Simulation summary

With r²SCAN+rVV10, we obtain for one Sc atom on free-standing monolayer 1H-WSe2 with two Se vacancies, one in each face and as close as they can be (where it lands, in a periodic sheet of 79 atoms) a highest occupied molecular orbital (HOMO) energy with respect to the vacuum on the atom's side of the sheet of -4.49 eV and a lowest unoccupied molecular orbital (LUMO) energy with respect to the vacuum on the atom's side of the sheet of -3.78 eV.
Calculations on single Pb atom on free-standing monolayer 1H-WSe2 with a single W vacancy (where it lands from above, in a periodic sheet of 80 atoms) with r²SCAN+rVV10 yield a highest occupied molecular orbital (HOMO) energy with respect to the vacuum on the atom's side of the sheet of -4.74 eV and a lowest unoccupied molecular orbital (LUMO) energy with respect to the vacuum on the atom's side of the sheet of -4.31 eV.
Calculations on single zinc adatom on suspended monolayer GaSe without defects (where it lands, in a periodic sheet of 64 atoms) with r²SCAN+rVV10 yield a highest occupied molecular orbital (HOMO) energy with respect to the vacuum on the atom's side of the sheet of -5.80 eV and a lowest unoccupied molecular orbital (LUMO) energy with respect to the vacuum on the atom's side of the sheet of -3.49 eV.
With r²SCAN+rVV10, we obtain for one Nb atom on free-standing monolayer 1H-WSe2 with two Se vacancies, one in each face and as close as they can be (where it lands, in a periodic sheet of 79 atoms) a highest occupied molecular orbital (HOMO) energy with respect to the vacuum on the atom's side of the sheet of -4.45 eV and a lowest unoccupied molecular orbital (LUMO) energy with respect to the vacuum on the atom's side of the sheet of -4.01 eV.